At the ωB97X-D3(BJ) level, the gas-phase abstraction step Ni(TMEDA)Cl2 + F → Ni(CH3N(CH3)CH2CHN(CH3)CH3)Cl2 + HF (tmeda: tetramethylethylenediamine) shows a length of the newly formed F–H bond in the second product of 0.93 Å, a Mayer bond order of the new F-H bond in the second product of 0.97 and a net charge on F in the second product from Hirshfeld population analysis of -0.22 e.